LaLu5Al2O12 [Cm]
functional: DFT (PBE)
CBM effective mass: 0.39 mₑ

cubic BaTiO3 [Pm-3m]
functional: DFT (PBEsol)
CBM effective mass: 0.55 mₑ
experiment: BaTiO3 (P4mm): electron mass = 6.5 m_e

K2SiO3 [Cmcm]
functional: r2SCAN meta-GGA
CBM effective mass: 0.44 mₑ

Sn3Ge6Se4S2Te3 [Cm]
functional: DFT (PBE)
remark: doubtful
CBM effective mass: 0.31 mₑ

Rb2SBr3I3 [R3m]
functional: DFT (PBEsol)
remark: doubtful
CBM effective mass: 0.25 mₑ

MoSTe, 2D slab
functional: r2SCAN meta-GGA
CBM effective mass: 0.61 mₑ

GeWO5 [Cm]
functional: DFT (PBEsol)
CBM effective mass: 1.40 mₑ

Sb2SSeTe [R3m]
functional: PBE+D3(BJ)
CBM effective mass: 0.12 mₑ

Al4Ga2Se3S3, 2D slab
functional: DFT (PBE)
remark: doubtful
CBM effective mass: 0.52 mₑ

RbNaO2 [Pmmn]
functional: r2SCAN meta-GGA
CBM effective mass: 0.88 mₑ

MgZn4S3O2 [Imm2]
functional: r2SCAN+D3(BJ)-ATM
CBM effective mass: 0.22 mₑ

In6P4SbAs [Cm]
functional: mBJ
CBM effective mass: 0.08 mₑ

Mo3S4Se2 [Cm]
functional: PBE+D3(BJ)
remark: doubtful
CBM effective mass: 0.61 mₑ

Cu2WS2Se2 [Cmm2], 2D slab, 2 layers
functional: optB88-vdW
CBM effective mass: 1.33 mₑ

GeTiO3 [R-3], 2D slab, 2 layers
functional: rev-vdW-DF2
remark: doubtful
CBM effective mass: 2.42 mₑ

K6Au2Si3Ge5 [Pm]
functional: DFT (PBEsol)
CBM effective mass: 0.73 mₑ